Simulation summary

| Compound | System | Functional | Remark | Nd segregation energy relative to the central layer of the film, negative for favorable segregation [eV per Nd] |
|---|---|---|---|---|
| unsupported (1̄11) nanosheet comprising 6 cationic layers of m-ZrO₂ (P21/c) | bare, doped with 2 Nd for Zr and 1 O vacancy per 44 Å² cell, dopants in the outermost cation layer | LDA on r2SCAN+rVV10 geometries | the same calculation in r2SCAN+rVV10 missed its lab check | -1.172 |